Computed values

| Formula | Symmetry | System | Theory | Density of states within about 0.2 eV of the Fermi level [states/eV per atom] |
|---|---|---|---|---|
| TiNi5Sb | P4/mmm | on the lattice of TiPd5Sb | PBEsol | 0.631 |